DFT results

[DFT-PBEsol] InAl2NAs2 (P3m1): minimum optical phonon frequency ω_min at the Γ point (imaginary modes negative) = 40.45 cm^-1
[PET-OMAD-S (machine-learned potential)] La2Ge2Se (R-3m), at 6 GPa: minimum optical phonon frequency ω_min at the Γ point (imaginary modes negative) = 100.1 cm^-1
[DFT-PBEsol] monoclinic KAgAsCl6 (C2, No. 5): minimum optical phonon frequency ω_min at the Γ point (imaginary modes negative) = 28.44 cm^-1
[rev-vdW-DF2] hexagonal SrPdSb (P-6m2, No. 187), uniaxial strain ∥ [1-100]: +3%, transverse dimensions constant: minimum optical phonon frequency ω_min at the Γ point (imaginary modes negative) = 79.41 cm^-1